Calculated properties

crystal, symmetry, method, perceptual lightness L*, CIE 1976 a* coordinate, yellowness (b*), CIELAB chroma
AlLaNi₃Zn, "P2/m, #10", r2SCAN meta-GGA, 81, -1, 6, 6
CuGa₄Y, "Cmcm, #63", r2SCAN meta-GGA, 85, 0.00, 0.00, 0.00
Cu₂Ga₂HfNi₂Ti, "P4̄m2, #115", r2SCAN meta-GGA, 71, 2, -3, 4
CIr₆Sc₂, "Fm3̄m, #225", r2SCAN meta-GGA, 78, -1, -4, 4